According to r2SCAN, a NbVB(100) slab (space group I4/mmm) (film thickness 6.6 Å) has a vacuum work function of 3.8 eV.
According to r²SCAN+SOC, the (111) surface of CaTl3 (space group Pm-3m) (11.0 Å film) has a vacuum work function of 3.6 eV.